Q: What does r2SCAN+D3(BJ) give for a sheet of HfVS2Se2 (C2/m) (2 layers)?
A: The work function is 6.05 eV.

Q: What does hybrid DFT (HSE06) give for a (110)-oriented GaAgSr₂ surface (#123) (8.1-Å-thick slab)?
A: The work function is 2.92 eV.

Q: What does vdW-DF2 give for a (101)-oriented slab of Sr₆Sb₃O₂ (about 15 Å thick, orientation given in the ordered crystal's axes, with nitrogen in place of the outermost oxygen) (remark: doubtful)?
A: The work function is 2.93 eV.

Q: What does DFT (PBEsol) give for a (101̄0)-oriented La₄AsTe₃ surface (#166) (5.1-Å-thick slab)?
A: The work function is 3.05 eV.

Task: estimate the HSEsol result for a (110)-oriented AlFe₂W surface (#123) (4.0-Å-thick slab) (remark: doubtful).
Answer: work function 4.60 eV

Q: What does DFT (r2SCAN) give for a (101)-oriented Ru₅Nb₂Ti₃ surface (#123) (9.0-Å-thick slab)?
A: The work function is 3.92 eV.

Q: What does MS0 give for a (110)-oriented FeVTa₂ surface (#225) (10.8-Å-thick slab)?
A: The work function is 4.56 eV.

Task: estimate the HSE12s+SOC result for the (11-20) surface of BaMgAuZn (R3m) (7.0 Å film).
Answer: work function 2.98 eV